LDA run on zirconium zinc nitride Zr3Zn3N in Fd-3m, O substituting for N, sublattice concentration 1/4 (remark: doubtful: the average over energy may be far from the value at the Fermi level itself, and can even change the other way) finished: DOS near EF (about ±0.4 eV) = 0.685 states/eV per atom